First-principles data

compound, case, method, result
an isolated pair of neutral He and Ar atoms, lowest electronic state found, scalar-relativistic r²SCAN, HOMO energy at 0.6 Å -3.52 eV; HOMO energy at 0.7 Å -3.19 eV; HOMO energy at 0.8 Å -2.91 eV; HOMO energy at 0.9 Å -2.24 eV; HOMO energy at 1 Å -2.85 eV; HOMO energy at 1.1 Å -3.85 eV
an isolated pair of neutral Be and Mo atoms, lowest electronic state found, scalar-relativistic r²SCAN, HOMO energy at 0.8 Å -4.16 eV; HOMO energy at 0.9 Å -4.19 eV; HOMO energy at 1 Å -4.25 eV; HOMO energy at 1.1 Å -4.33 eV; HOMO energy at 1.2 Å -4.38 eV; HOMO energy at 1.3 Å -5.04 eV
free pair of neutral sodium and cesium atoms, lowest electronic state identified, scalar-relativistic r²SCAN, HOMO energy at 1.2 Å -3.07 eV; HOMO energy at 1.3 Å -3.09 eV; HOMO energy at 1.4 Å -3.09 eV; HOMO energy at 1.5 Å -3.07 eV; HOMO energy at 1.6 Å -3.04 eV; HOMO energy at 1.8 Å -2.98 eV
free pair of neutral beryllium and zinc atoms, lowest electronic state identified, scalar-relativistic r²SCAN, HOMO energy at 0.1 Å -6.41 eV; HOMO energy at 0.125 Å -6.42 eV; HOMO energy at 0.15 Å -6.50 eV; HOMO energy at 0.2 Å -6.66 eV; HOMO energy at 0.25 Å -6.55 eV; HOMO energy at 0.3 Å -6.53 eV